Simulation summary

Pb2O3 (Cmcm, #63)
functional: r2SCAN + SOC
remark: The undoped crystal's own electrons and holes change the coefficient by 10 μV/K or more up to 10¹⁸ per cm³ at 900 K, and the second set's often at heavier doping and lower temperature too. Those values hang on the gap, and on giving electrons and holes the same relaxation time. r2SCAN usually makes a gap too narrow. HSE06 gives these bands a gap of 1.86 eV
S (undoped, τ ∝ 1/DOS, 900 K): -697 uV/K

Mo2TeSe2S (P3m1)
functional: r2SCAN + SOC
remark: The undoped crystal's own electrons and holes change the coefficient by 10 μV/K or more up to 10²⁰ per cm³ at 300 K, up to 10²⁰ at 600 K and up to 10²¹ at 900 K, and the second set's often at heavier doping and lower temperature too. Those values hang on the overlap, and on giving electrons and holes the same relaxation time. r2SCAN can close a real gap. HSE06 gives these bands no gap
S (undoped, τ ∝ 1/DOS, 300 K): -59 uV/K
S (undoped, τ ∝ 1/DOS, 600 K): -64 uV/K
S (undoped, τ ∝ 1/DOS, 900 K): -65 uV/K

Sc2Te3 (C2/m, #12)
functional: HSE06 + SOC
S (undoped, τ ∝ 1/DOS, 300 K): 325 uV/K
S (undoped, τ ∝ 1/DOS, 600 K): 188 uV/K
S (undoped, τ ∝ 1/DOS, 900 K): 140 uV/K

CsCl-type HfOs
functional: r2SCAN + SOC
remark: The undoped crystal's own electrons and holes change the coefficient by 10 μV/K or more up to 10²¹ per cm³ at 300 K, up to 10²¹ at 600 K and up to 10²¹ at 900 K, and the second set's often at heavier doping and lower temperature too. Those values hang on the overlap, and on giving electrons and holes the same relaxation time. HSE06 gives these bands no gap
S (undoped, τ ∝ 1/DOS, 300 K): 2 uV/K
S (undoped, τ ∝ 1/DOS, 600 K): 5 uV/K
S (undoped, τ ∝ 1/DOS, 900 K): 7 uV/K